First-principles data

r²SCAN run on LaY2TaO7 (Cmcm, orthorhombic) finished: rms atomic displacement of lanthanum per Cartesian direction at 0 K = 0.033 Å, rms atomic displacement of yttrium per Cartesian direction at 0 K = 0.035 Å, rms atomic displacement of tantalum per Cartesian direction at 0 K = 0.027 Å, rms atomic displacement of oxygen per Cartesian direction at 0 K = 0.056 Å
r²SCAN run on Ag2CO3 (P21/m) finished: rms atomic displacement of silver per Cartesian direction at 0 K = 0.049 Å, rms atomic displacement of carbon per Cartesian direction at 0 K = 0.055 Å, rms atomic displacement of oxygen per Cartesian direction at 0 K = 0.067 Å
r²SCAN run on Ra2MgMoO6 (Fm-3m, cubic) finished: rms atomic displacement of radium per Cartesian direction at 0 K = 0.030 Å, rms atomic displacement of magnesium per Cartesian direction at 0 K = 0.054 Å, rms atomic displacement of molybdenum per Cartesian direction at 0 K = 0.030 Å, rms atomic displacement of oxygen per Cartesian direction at 0 K = 0.056 Å
r²SCAN run on PbZrO4 (I41md, tetragonal) finished: rms atomic displacement of lead per Cartesian direction at 0 K = 0.028 Å, rms atomic displacement of zirconium per Cartesian direction at 0 K = 0.035 Å, rms atomic displacement of oxygen per Cartesian direction at 0 K = 0.058 Å
r²SCAN+U run on AgNiF6 (R-3) finished: rms atomic displacement of silver per Cartesian direction at 0 K = 0.036 Å, rms atomic displacement of nickel per Cartesian direction at 0 K = 0.039 Å, rms atomic displacement of fluorine per Cartesian direction at 0 K = 0.065 Å
r²SCAN+rVV10 run on Bi2Ge2Te5 (R3m, rhombohedral) finished: rms atomic displacement of bismuth per Cartesian direction at 0 K = 0.038 Å, rms atomic displacement of germanium per Cartesian direction at 0 K = 0.049 Å, rms atomic displacement of tellurium per Cartesian direction at 0 K = 0.041 Å
r²SCAN+rVV10 run on BI3 (P63/m, hexagonal) finished: rms atomic displacement of boron per Cartesian direction at 0 K = 0.068 Å, rms atomic displacement of iodine per Cartesian direction at 0 K = 0.055 Å
r²SCAN+U run on paramontroseite VO2 (Pnma) finished: rms atomic displacement of vanadium per Cartesian direction at 0 K = 0.039 Å, rms atomic displacement of oxygen per Cartesian direction at 0 K = 0.053 Å
r²SCAN+rVV10 run on ZnS2O6F2 (P-3, trigonal) finished: rms atomic displacement of zinc per Cartesian direction at 0 K = 0.047 Å, rms atomic displacement of sulfur per Cartesian direction at 0 K = 0.046 Å, rms atomic displacement of oxygen per Cartesian direction at 0 K = 0.065 Å, rms atomic displacement of fluorine per Cartesian direction at 0 K = 0.070 Å
r²SCAN run on Rb2SiF6 (Fm-3m) finished: rms atomic displacement of rubidium per Cartesian direction at 0 K = 0.053 Å, rms atomic displacement of silicon per Cartesian direction at 0 K = 0.050 Å, rms atomic displacement of fluorine per Cartesian direction at 0 K = 0.070 Å
r²SCAN+rVV10 run on Sr3BiN (Pm-3m, cubic) finished: rms atomic displacement of strontium per Cartesian direction at 0 K = 0.046 Å, rms atomic displacement of bismuth per Cartesian direction at 0 K = 0.036 Å, rms atomic displacement of nitrogen per Cartesian direction at 0 K = 0.062 Å
r²SCAN+U run on LiMoO2 (R-3m, rhombohedral) finished: rms atomic displacement of lithium per Cartesian direction at 0 K = 0.098 Å, rms atomic displacement of molybdenum per Cartesian direction at 0 K = 0.034 Å, rms atomic displacement of oxygen per Cartesian direction at 0 K = 0.054 Å
r²SCAN+U run on CrF2 (P21/c, monoclinic) finished: rms atomic displacement of chromium per Cartesian direction at 0 K = 0.046 Å, rms atomic displacement of fluorine per Cartesian direction at 0 K = 0.068 Å
r²SCAN run on Cu3(PO4)2 (P-1) finished: rms atomic displacement of copper per Cartesian direction at 0 K = 0.044 Å, rms atomic displacement of phosphorus per Cartesian direction at 0 K = 0.040 Å, rms atomic displacement of oxygen per Cartesian direction at 0 K = 0.056 Å
r²SCAN run on alpha-La2W2O9 finished: rms atomic displacement of lanthanum per Cartesian direction at 0 K = 0.035 Å, rms atomic displacement of tungsten per Cartesian direction at 0 K = 0.028 Å, rms atomic displacement of oxygen per Cartesian direction at 0 K = 0.059 Å
r²SCAN run on Na3NbO4 (C2/m, monoclinic) finished: rms atomic displacement of sodium per Cartesian direction at 0 K = 0.064 Å, rms atomic displacement of niobium per Cartesian direction at 0 K = 0.034 Å, rms atomic displacement of oxygen per Cartesian direction at 0 K = 0.056 Å